Compound  Functional  Remark  log10(k_d/s⁻¹) for desorption at 200 °C  log10(k_d/s⁻¹) for desorption at 300 °C  log10(k_d/s⁻¹) for desorption at 400 °C
MoBr4 adsorbed on Mo/Si-terminated tetragonal MoSi2(110)  detailed balance with unit sticking on r²SCAN+rVV10//rev-vdW-DF2  the same calculation in rev-vdW-DF2 missed its lab check on binding energies  -38.7  -28.7  -21.8
cyclo[C(CH2CH3)CH2CH2CH2CH] adsorbed on Mo(110)  detailed balance with unit sticking on optB88-vdW//rev-vdW-DF2  the same calculation in rev-vdW-DF2 missed its lab check on binding energies  0.8  3.9  6.0
CH3* on Ru(10-15)  detailed balance with unit sticking on rev-vdW-DF2  this method missed its lab check on binding energies  -10.9  -6.2  -3.0